the free ion's multiplets predicts that Sm3CBi (#63) has a free f ion's effective moment at 300 K of 1.6 μB. the free ion's multiplets predicts that EuBeSiO4 (#82) has a free f ion's effective moment at 300 K of 7.9 μB. the free ion's multiplets gives Sm3Lu3MoTe2 (#38) a free f ion's effective moment at 300 K of 1.6 μB. the free ion's multiplets gives AlB2-type UB2 a free f ion's effective moment at 300 K of 3.7 μB. the free ion's multiplets gives SmZrSb (#139) a free f ion's effective moment at 300 K of 1.6 μB. the free ion's multiplets gives SmHg2Ga2 (#139) a free f ion's effective moment at 300 K of 1.6 μB. the free ion's multiplets gives EuF2 (Fm-3m) a free f ion's effective moment at 300 K of 7.9 μB. the free ion's multiplets gives perovskite LiEuH3 a free f ion's effective moment at 300 K of 7.9 μB. the free ion's multiplets gives YbP2O4Cl (#47) a free f ion's effective moment at 300 K of 4.5 μB. the free ion's multiplets predicts that Eu2PBr2 (#164) has a free f ion's effective moment at 300 K of 6.0 μB. the free ion's multiplets predicts that SmGa (#63) has a free f ion's effective moment at 300 K of 1.6 μB. the free ion's multiplets predicts that Sr2EuSbO6 (#225) has a free f ion's effective moment at 300 K of 3.1 μB. the free ion's multiplets gives La2EuO3I3 (#59) a free f ion's effective moment at 300 K of 3.1 μB. the free ion's multiplets predicts that Eu2MoO4S2 (#121) has a free f ion's effective moment at 300 K of 3.1 μB. the free ion's multiplets gives ordered SmMg1.5Cd0.5 (#123) a free f ion's effective moment at 300 K of 1.6 μB. the free ion's multiplets predicts that Eu2Ta2O7Cl2 (C2/m) has a free f ion's effective moment at 300 K of 3.1 μB. the free ion's multiplets gives YbAs2O4Cl (#30) a free f ion's effective moment at 300 K of 4.5 μB. the free ion's multiplets gives SmZnSb2 (#129) a free f ion's effective moment at 300 K of 1.6 μB. the free ion's multiplets gives EuScO3 (#161) a free f ion's effective moment at 300 K of 3.1 μB. the free ion's multiplets gives PaCo2Si2 (I4/mmm) a free f ion's effective moment at 300 K of 2.5 μB. the free ion's multiplets predicts that U7As2N10 (P-3m1) has a free f ion's effective moment at 300 K of 3.7 μB. the free ion's multiplets gives Eu2O2(SO4) (#15) a free f ion's effective moment at 300 K of 3.1 μB. the free ion's multiplets predicts that Ce3Pt2Sn3 (#63) has a free f ion's effective moment at 300 K of 2.6 μB. the free ion's multiplets predicts that EuBO3 (#19) has a free f ion's effective moment at 300 K of 3.1 μB.